DFT results

Crystal  Case  Functional  Remark  Thermochemical reaction threshold ΔE(0 K) [eV]
gas-phase ion-pair formation e⁻ + Zn(OH)(hfac) → Zn(hfac)⁺ + OH⁻ + e⁻  hfac: hexafluoroacetylacetonato  r2SCAN-D4//ωB97X-D3(BJ)  not checked against measurements  10.35
gas-phase dissociative electron attachment e⁻ + Nb(NtBu)Br → NbBr⁻ + NtBu  -  B2GP-PLYP-D3(BJ)//ωB97X-D3(BJ)  not checked against measurements; a ground state's spin is unsure  4.76
reaction SiOI(g) + e⁻ → SiO⁻(g) + I(g)  -  r2SCAN-D4//ωB97X-D3(BJ)  not checked against measurements  0.63
gas-phase dissociative ionization e⁻ + ZnMe2(SMe2) → ZnMe(SMe2)⁺ + CH3 + 2 e⁻  -  B2GP-PLYP-D3(BJ)//ωB97X-D3(BJ)  not checked against measurements  8.02
gas-phase dissociative ionization e⁻ + Si(NEt2)(OMe)2 → Si(OMe)2⁺ + NEt2 + 2 e⁻  -  PBE0-D3(BJ)//ωB97X-D3(BJ)  not checked against measurements  10.35
gas-phase EI fragmentation pathway AlCl(NH2)2 + e⁻ → [AlCl(NH2)]⁺ + NH2 + 2e⁻  -  r2SCAN-D4//ωB97X-D3(BJ)  not checked against measurements  11.74
the gas-phase dissociative ionization e⁻ + CuO2 → CuO + O⁺ + 2 e⁻  -  CCSD(T)//ωB97X-D3(BJ)  not checked against measurements; a ground state's spin is unsure  15.96
gas-phase dissociative ionization e⁻ + GeH3(SiMe3) → GeH3⁺ + SiMe3 + 2 e⁻  -  r2SCAN-D4//ωB97X-D3(BJ)  not checked against measurements  11.21
gas-phase dissociative ionization e⁻ + PMe2(NEt2) → PMe(NEt2) + CH3⁺ + 2 e⁻  -  r2SCAN-D4//ωB97X-D3(BJ)  not checked against measurements  12.78
gas-phase ion-pair formation e⁻ + SnHEt3 → SnEt3⁺ + H⁻ + e⁻  -  PBE0-D3(BJ)//ωB97X-D3(BJ)  not checked against measurements  8.58
gas-phase electron-impact dissociative ionization WF6 + e⁻ → F⁺ + WF5 + 2e⁻  -  PBE0-D3(BJ)//ωB97X-D3(BJ)  not checked against measurements  22.38
gas-phase dissociative ionization e⁻ + GeMe(CF3) → GeMe⁺ + CF3 + 2 e⁻  -  B2GP-PLYP-D3(BJ)//ωB97X-D3(BJ)  not checked against measurements  9.71